| compound | space group | case | method | remark | result |
|---|---|---|---|---|---|
| zinc blende GeSi | F4̄3m | Ba on the Ge site | HSE06 hybrid DFT | - | distance from the Ba atom to its nearest neighbour, Si (charge 0) 2.85 Å; displacement of the Ba atom from the lattice site (charge 0) 1.30 Å; distance from the Ba atom to its nearest neighbour, Si (charge -1) 3.07 Å; displacement of the Ba atom from the lattice site (charge -1) 1.28 Å; distance from the Ba atom to its nearest neighbour, Si (charge -2) 3.07 Å; displacement of the Ba atom from the lattice site (charge -2) 1.26 Å |
| diamond cubic Si | Fd3̄m | substitutional Ba impurity | r2SCAN meta-GGA | this charge state isn't settled | distance from the Ba atom to its nearest neighbour, Si (charge +2) 3.04 Å; displacement of the Ba atom from the lattice site (charge +2) 0.88 Å |
| tetragonal GeSi₃ | P4̄m2 | Ba on the Ge site, an ordered alloy | HSE06 hybrid DFT | - | distance from the Ba atom to its nearest neighbour, Si (charge 0) 3.01 Å; displacement of the Ba atom from the lattice site (charge 0) 1.11 Å; distance from the Ba atom to its nearest neighbour, Si (charge -1) 3.07 Å; displacement of the Ba atom from the lattice site (charge -1) 1.08 Å; distance from the Ba atom to its nearest neighbour, Si (charge -2) 3.08 Å; displacement of the Ba atom from the lattice site (charge -2) 1.06 Å |